* LaMoF6 (C2/m): r2SCAN+U mean Bader charge on lanthanum atoms 2.43 e, mean Bader charge on molybdenum atoms 2.18 e, mean Bader charge on fluorine atoms -0.77 e
* LaY2In2 (Cmcm): r2SCAN meta-GGA mean Bader charge on lanthanum atoms 1.05 e, mean Bader charge on yttrium atoms 1.05 e, mean Bader charge on indium atoms -1.51 e
* Sr2Ag5In4 (Fmmm): r2SCAN meta-GGA mean Bader charge on strontium atoms 1.40 e, mean Bader charge on silver atoms -0.48 e, mean Bader charge on indium atoms -0.09 e
* Ir4Si5 (P-4c2): r2SCAN meta-GGA mean Bader charge on iridium atoms -1.53 e, mean Bader charge on silicon atoms 1.22 e
* Bi6CdNb3O18 (P1): r2SCAN meta-GGA mean Bader charge on bismuth atoms 2.01 e, mean Bader charge on cadmium atoms 1.34 e, mean Bader charge on niobium atoms 2.82 e, mean Bader charge on oxygen atoms -1.21 e
* Y2Ir3AuGe4 (P-4m2): r2SCAN meta-GGA mean Bader charge on yttrium atoms 1.82 e, mean Bader charge on iridium atoms -1.30 e, mean Bader charge on gold atoms -0.69 e, mean Bader charge on germanium atoms 0.24 e
* ZrTi2Ni2Pd2As4 (Pm): r2SCAN meta-GGA mean Bader charge on zirconium atoms 1.68 e, mean Bader charge on titanium atoms 1.44 e, mean Bader charge on nickel atoms -0.13 e, mean Bader charge on palladium atoms -0.46 e, mean Bader charge on arsenic atoms -0.85 e
* La2NiAuZn (P21/m): r2SCAN meta-GGA mean Bader charge on lanthanum atoms 1.32 e, mean Bader charge on nickel atoms -0.98 e, mean Bader charge on gold atoms -1.50 e, mean Bader charge on zinc atoms -0.16 e
* VPt (Pmma): r2SCAN meta-GGA mean Bader charge on vanadium atoms 1.15 e, mean Bader charge on platinum atoms -1.15 e
* Ca2AuZn3 (Fmmm): r2SCAN meta-GGA mean Bader charge on calcium atoms 1.40 e, mean Bader charge on gold atoms -1.37 e, mean Bader charge on zinc atoms -0.48 e
* La6Ru2Ge (C2/c): r2SCAN meta-GGA mean Bader charge on lanthanum atoms 0.84 e, mean Bader charge on ruthenium atoms -1.60 e, mean Bader charge on germanium atoms -1.85 e
* ordered Zr0.5Ti1.5Mo (P4/mmm): r2SCAN meta-GGA mean Bader charge on zirconium atoms 0.18 e, mean Bader charge on titanium atoms 0.86 e, mean Bader charge on molybdenum atoms -1.39 e
* Nb6O (C2/m): r2SCAN meta-GGA mean Bader charge on niobium atoms 0.23 e, mean Bader charge on oxygen atoms -1.39 e
* Cu8As2P (Immm): r2SCAN meta-GGA mean Bader charge on copper atoms 0.20 e, mean Bader charge on arsenic atoms -0.47 e, mean Bader charge on phosphorus atoms -0.65 e
* BaHgPuTe3 (P21/m): r2SCAN+rVV10 mean Bader charge on barium atoms 1.39 e, mean Bader charge on mercury atoms -0.08 e, mean Bader charge on plutonium atoms 1.58 e, mean Bader charge on tellurium atoms -0.96 e
* eight-layer shifted hexagonal perovskite Ba8CoNb6O24: r2SCAN+U mean Bader charge on barium atoms 1.60 e, mean Bader charge on cobalt atoms 1.44 e, mean Bader charge on niobium atoms 2.79 e, mean Bader charge on oxygen atoms -1.29 e
* Sr12MgAg5 (Immm): r2SCAN meta-GGA mean Bader charge on strontium atoms 0.92 e, mean Bader charge on magnesium atoms -2.29 e, mean Bader charge on silver atoms -1.76 e
* HoCo5P3 (Pnma): r2SCAN meta-GGA mean Bader charge on holmium atoms 1.63 e, mean Bader charge on cobalt atoms 0.10 e, mean Bader charge on phosphorus atoms -0.71 e
* C6H18O6P3RuS6 (C2/c): r2SCAN+rVV10 mean Bader charge on ruthenium atoms 0.86 e, mean Bader charge on hydrogen atoms 0.06 e, mean Bader charge on carbon atoms 0.41 e, mean Bader charge on phosphorus atoms 2.74 e, mean Bader charge on oxygen atoms -1.36 e, mean Bader charge on sulfur atoms -0.75 e
* KTlB2Br8 (R-3): r2SCAN+rVV10 mean Bader charge on potassium atoms 0.87 e, mean Bader charge on thallium atoms 0.75 e, mean Bader charge on boron atoms 1.53 e, mean Bader charge on bromine atoms -0.58 e
* Sc6Cu5Zn (Cmmm): r2SCAN meta-GGA mean Bader charge on scandium atoms 1.49 e, mean Bader charge on copper atoms -1.52 e, mean Bader charge on zinc atoms -1.34 e
* VRh6Sn (P4/mmm): r2SCAN meta-GGA mean Bader charge on vanadium atoms 1.32 e, mean Bader charge on rhodium atoms -0.36 e, mean Bader charge on tin atoms 0.87 e
* Y3AgGa3 (C2/m): r2SCAN meta-GGA mean Bader charge on yttrium atoms 1.61 e, mean Bader charge on silver atoms -1.03 e, mean Bader charge on gallium atoms -1.27 e
* Ca2Ni4Ge3Sb (P-4m2): r2SCAN meta-GGA mean Bader charge on calcium atoms 1.41 e, mean Bader charge on nickel atoms -0.41 e, mean Bader charge on germanium atoms -0.35 e, mean Bader charge on antimony atoms -0.12 e